| crystal | system | functional | quadrupole coupling eQVzz/h of ⁶⁹Ga [MHz] | net spin on the atom (in its Voronoi cell) [electrons] |
|---|---|---|---|---|
| hexagonal GaN | In–Ca defect pair (In_Ga–Ca_Ga), charge 0, spin 1/2, about C1 symmetry, nucleus: Ga with 4 N at 1.93 to 1.95 Å, 4.66 Å from the atom with the most spin | PBEsol on HSE06 geometries | -4.02 | 0.003 |